DFT results

Compound, Space group, System, Functional, Remark, Result
ReRb₂Cl₆, Fm-3m, "(111)-oriented surface, 11.5-Å-thick slab", HSE06, not the ground state, magnetic moment per atom 0.33 μB per atom
CrZnSF5, P1, "Ga substituting for Zn (4-fold site), 1 in 4", r²SCAN, -, unit cell dimension a 6.169 angstrom; length of lattice vector b 6.838 angstrom; c 7.071 angstrom; average bond length at the dopant site (4 nearest neighbors) 1.902 angstrom; volume change per atom -0.398 %
La6Ru6Zn2Cd, Immm, -, r²SCAN, -, density 8.441 g cm⁻³; average nearest-neighbor distance ⟨d_NN⟩ 2.776 angstrom; unit cell dimension a 5.829 angstrom; length of lattice vector b 8.464 angstrom; c 13.42 angstrom; Zn–neighbour distance averaged over the 4 closest atoms 2.690 angstrom
ordered In₀.₅Sc₀.₅N, Pmc2₁, -, PBEsol, -, average volume per atom 14.8 Å³/atom
Ru₂La₃, R-3c, "neutral lanthanum-site vacancy, 30-atom host supercell, La-rich regime", PBEsol, -, energy of formation 2.34 eV
Al₄Ni₃Ti, I4/mmm, "(100)-oriented surface, 3.9-Å-thick slab", HSEsol, -, computed band gap E_g 0.00 eV
rhombohedral perovskite NbKO₃, -, "selenium replacing niobium, substitution level 1/9", r2SCAN+rVV10, -, ΔE_sub 9.47 eV
Ag₆Co₂Ti₃Zr₅, I4mm, -, r²SCAN, -, density 7.868 g cm⁻³; average nearest-neighbor distance ⟨d_NN⟩ 2.839 angstrom; unit cell dimension a 4.271 angstrom; c 31.59 angstrom; Ti–neighbour distance averaged over the 12 closest atoms 2.923 angstrom; Zr–neighbour distance averaged over the 12 closest atoms 2.966 angstrom
Al2PAs, -, "(110) film, about 8 Å thick, with N for the outermost As", optB88-vdW, -, ionisation energy 5.27 eV
Sr2CoTaO6, Fm-3m, "Mn substituting for Co, 1 in 4", r²SCAN, doubtful, ΔE_sub -0.76 eV
Sn₂Rh₃Ca, P6mm, "tantalum replacing calcium, substitution level 1/6", PET-OMat-S (machine-learned potential), -, ΔE_sub 1.76 eV
ordered Hf₂.₅Ti₀.₅Rh₂, P4/mmm, "(101)-oriented surface, 9.6-Å-thick slab", HSEsol, -, vacuum work function 4.13 eV
PbLi₂GeS₃Se, Cm, "(010)-oriented surface, 18.4-Å-thick slab", HSE06, -, computed smallest direct gap 3.009 eV
stannite-type ZnCu₂GeSe₄, -, "iron replacing zinc, substitution level 1/4", HSE06, doubtful: it includes the strain energy of another functional's geometry, ΔE_sub 0.23 eV
Ti₂LaBaO₆, P4/mmm, "strontium replacing barium, substitution level 1/4", r²SCAN, -, ΔE_sub -0.08 eV
Pd₃CaBa₂O₆, Fmmm, "gallium replacing palladium (site 2 of 2), substitution level 1/6", HSE06, -, unit cell dimension a 8.741 angstrom; length of lattice vector b 11.75 angstrom; c 15.01 angstrom; average bond length at the dopant site (4 nearest neighbors) 1.945 angstrom; volume change per atom 1.879 %